First-principles data

gaseous butanol (BuOH), C atom (bonded to 2 H, O and C), molecule in isolation by RPBE ΔSCF on r2SCAN+rVV10 geometries → C 1s CEBE (vs. vacuum, calibrated to one measured line) 292.00 eV, C 1s binding energy shift relative to C bonded to 4 H in gas-phase CH4 1.16 eV
gaseous 2,2,6,6-tetramethyl-3,5-heptanedione (enol) (Hthd), C atom (bonded to 4 C; C-C 1.53 to 1.54 Å), isolated molecule by HSE06 ΔSCF on r2SCAN+rVV10 geometries → C 1s CEBE (vs. vacuum, calibrated to one measured line) 290.83 eV, C 1s binding energy shift relative to C bonded to 4 H in gas-phase CH4 -0.01 eV
amorphous Al2O3 surface at a coverage of 7.2 OH per nm², C atom (bonded to 2 H, C and Al; C-C 1.54 Å, C-Al 1.99 Å; one of 2 alike) of intact adsorbed AlEt3, surface coverage 0.90 nm⁻² by r2SCAN ΔSCF on r2SCAN+rVV10 geometries (remark: its lab check passed, but had no case like this; one small patch, and a learned potential made the glass; the surface is metastable, as it has a lower form) → binding energy E_b of the carbon 1s level with respect to the vacuum level of the surface without adsorbates (calibrated to one measured line) 287.84 eV
pristine (10-10)-oriented slab of wurtzite-phase ZnO, C atom (in C2H6N; bonded to 3 H and N; C-N 1.42 Å) of the adsorbed product of the step Hf(NMe2)4 → Hf(NMe2)3* + NMe2*, surface coverage 0.75 nm⁻² by HSE06 ΔSCF on r2SCAN+rVV10 geometries (remark: its lab check passed, but had no case like this; the product may have lower forms) → binding energy E_b of the carbon 1s level with respect to the vacuum level of the surface without adsorbates (calibrated to one measured line) 290.38 eV
O-terminated TiN(111) (1 ML of O on the sites of the next N layer, with H on one third of the O atoms), C atom (in C6H19N2Si, which has no bond to the surface; bonded to 3 H and N; C-N 1.49 Å; one of 3 alike) of reacted SiMe2(NMe2)2 (turned into C6H19N2Si (with H from the slab, with no bond to the surface)), surface coverage 1.08 nm⁻² by PBEsol ΔSCF on r2SCAN+rVV10 geometries (remark: its lab check passed, but had no case like this; an idealized termination; other products may be lower; the hole is probably overscreened in this small cell; a charge-transfer final state, so the main line may lie higher) → C 1s binding energy (referenced to the Fermi level, calibrated to one measured line) 287.38 eV
clean Al(111), C atom (bonded to 2 H, O and C) of intact adsorbed EtOH, surface coverage 0.91 nm⁻² by RPBE ΔSCF on r2SCAN+rVV10 geometries (remark: its lab check passed, but had no case like this; the hole is probably overscreened in this small cell) → C 1s binding energy (referenced to the Fermi level, calibrated to one measured line) 287.25 eV
O(2×1)/Mo(110) with threefold-hollow adsorption at θ_O = 0.5, C atom (in C6H16NSi; bonded to H, N and 2 C; one of 2 alike) of reacted SiH3(NiPr2) (split into C6H16NSi (on O) and H (on Mo)), surface coverage 0.89 nm⁻² by RPBE ΔSCF on r2SCAN+rVV10 geometries (remark: its lab check passed, but had no case like this; other products may be lower; the hole is probably overscreened in this small cell) → C 1s binding energy (referenced to the Fermi level, calibrated to one measured line) 285.92 eV
low-cristobalite SiO2 (101) facet terminated by single silanols at 4.9/nm², C atom (in C7H11HfO2; bonded to H, 2 C and Hf; one of 4 alike) of the adsorbed product of the step O-Hf(MeCp)2(OMe)* + H2O → O-Hf(MeCp)(OH)(OMe)* + MeCpH (earlier: Hf(MeCp)2Me(OMe) binds at O-H and loses Me as CH4), surface coverage 0.61 nm⁻² by PBEsol ΔSCF on r2SCAN+rVV10 geometries (remark: its lab check passed, but had no case like this; the product may have lower forms) → binding energy E_b of the carbon 1s level with respect to the vacuum level of the surface without adsorbates (calibrated to one measured line) 290.43 eV
gaseous (1,3-cyclohexadiene)(methylcyclopentadienyl)iridium (Ir(MeCp)(chd)), C atom (bonded to H, 2 C and Ir; C-C 1.44 Å, C-Ir 2.18 Å; one of 2 alike), molecule in isolation by PBEsol ΔSCF on r2SCAN+rVV10 geometries (remark: its lab check passed, but lacked some of these elements) → C 1s CEBE (vs. vacuum, calibrated to one measured line) 290.05 eV, C 1s binding energy shift relative to C bonded to 4 H in gas-phase CH4 -0.79 eV
(NH2 + H)/Si(100)-(2×1) (one pair per dimer, all NH2 on one side of the row), C atom (in C5H8O2; bonded to O and 2 C, and to Si of the surface) of reacted acetylacetone (enol) (inserted into a surface Si-Si bond), surface coverage 0.85 nm⁻² by r2SCAN ΔSCF on r2SCAN+rVV10 geometries (remark: other products may be lower) → binding energy E_b of the carbon 1s level with respect to the vacuum level of the surface without adsorbates (calibrated to one measured line) 290.25 eV
fluorinated monoclinic HfO2(-111) surface (18.3 F/nm²), C atom (bonded to H and 2 C; one of 5 alike) of intact adsorbed aniline, surface coverage 0.76 nm⁻² by PBEsol ΔSCF on r2SCAN+rVV10 geometries (remark: its lab check passed, but had no case like this; the surface is metastable, as it has a lower form; a bond of the surface opens) → binding energy E_b of the carbon 1s level with respect to the vacuum level of the surface without adsorbates (calibrated to one measured line) 290.76 eV
pristine RuAl(110), C atom (bonded to 3 C, and to Ru of the surface) of intact adsorbed Ru(EtCp)2, surface coverage 1.00 nm⁻² by RPBE ΔSCF on r2SCAN+rVV10 geometries (remark: its lab check passed, but had no case like this; partly dissociated, with a bond stretched by over 18%; at best metastable, as a reacted form is lower) → C 1s binding energy (referenced to the Fermi level, calibrated to one measured line) 284.35 eV